Computed values

Task: estimate the HSE06 on r2SCAN geometries result for a Zn atom (bonded to 4 O; 2.43 Å from the defect) at interstitial H (charge -1; as a hydroxyl; nearest metals Zn at 2.2 Å, Zn at 2.4 Å, Zn at 2.4 Å, In at 2.6 Å and Zn at 2.7 Å) in amorphous In-Zn oxide (In:Zn = 1:3) (remark: such values missed their lab check; a learned potential made the glass; it may ionize in a larger cell; metals trap two of the electrons, and in HSE06 such forms are almost never as stable as charge +1; includes a lasting rearrangement of the glass; the sign means little, as η is near 1).
Answer: quadrupole coupling C_Q of ⁶⁷Zn -16.9 MHz

Task: estimate the HSE06 on r2SCAN geometries result for an O atom (bonded to 2 In and 1 Ga; 1.97 Å from the defect) at interstitial H (charge +1; as a hydroxyl; nearest metals Zn at 2.4 Å, Zn at 2.5 Å, In at 2.8 Å, Ga at 3.0 Å and In at 3.1 Å) in amorphous In-Ga-Zn oxide (In:Ga:Zn = 2:1:2) (remark: such values missed their lab check; a learned potential made the glass).
Answer: quadrupole coupling C_Q of ¹⁷O 3.53 MHz